First-principles data

crystal; space group; system; expt.; theory; remark; ionisation energy [eV]
orthorhombic SnO; #31; freestanding sheet, 3-layer slab; SnO (P4/nmm): ionisation energy = 4.65 eV (film, p-type, measured in air, photoelectron spectroscopy in air); DFT (LDA); -; 5.26
orthorhombic Ta2O5(010) surface; #65; 13.0 Å thick; -; DFT (r2SCAN); -; 5.87
monoclinic SnSSe; #11; freestanding sheet, 1 layer thick; -; r²SCAN+rVV10; -; 6.49
orthorhombic Zn5SeTe4(100) surface; #44; 8.5 Å thick; -; DFT-PBEsol; -; 5.28
ilmenite-type MgGeO3(0001) surface; #148; 9.2 Å thick; -; PBE0@PBE; -; 7.57
monoclinic W2Mo2S5Se3; #8; freestanding sheet, 2-layer slab; -; DFT (LDA); doubtful; 5.20
trigonal Mg3P2(0001) surface; #164; 13.0 Å thick; -; LAK; -; 4.04
rhombohedral Zn2SeTe(11-20) surface; #160; 8.3 Å thick; -; DFT-PBEsol; -; 5.41
molysite (FeCl3); -; freestanding sheet, 1 layer thick; -; DFT (LDA); not the ground state; 7.08
monoclinic W2S3Se; #8; freestanding sheet, 2-layer slab; -; PBE+D3(BJ); doubtful; 4.76
ThCr2Si2-type BaRu2As2(101) surface; #139; 4.0 Å thick; -; DFT-PBEsol; -; 3.98
1T-HfSe2; -; freestanding sheet, 3-layer slab; -; r²SCAN+D3(BJ); -; 5.87
trigonal BaMg2P2(11-20) surface; #164; 13.2 Å thick; -; DFT-PBE; -; 4.05
zincblende CdSe(110) surface; #216; 13.2 Å thick; CdSe (wurtzite, P63mc): ionisation energy = 6.62 eV ((110) face, photothreshold); LAK; -; 6.09
rhombohedral InGaZnO4(11-20) surface; #160; 5.0 Å thick; -; DFT-PBEsol; -; 5.86
monoclinic Bi2Sb2Se3Te3(010) surface; #8; 8.4 Å thick; -; DFT-PBE; -; 5.05